First-principles data

formula & space group & functional & mean interband ε2 from 800 to 2500 nm \\
\hline
Sc$_{2}$Rh$_{5}$Sb & Pbam, orthorhombic & DFT (r2SCAN) & 32 \\
Pd$_{3}$Ag$_{2}$Au$_{3}$ & Immm, orthorhombic & DFT (r2SCAN) & 34 \\
MgIrGa & I4mm & DFT (r2SCAN) & 14 \\
V2Al5Ge5 & Cmcm & DFT (r2SCAN) & 36 \\